Rb₂KIrCl₆ (rubidium potassium iridium chloride) (space group P3̄m1, #164) | r2SCAN+rVV10 | volume: 31 Å³ per atom
FeZr₂F₁₁ (iron zirconium fluoride) (space group Ibam, #72) | r2SCAN+U | formation energy: -3.6 eV per atom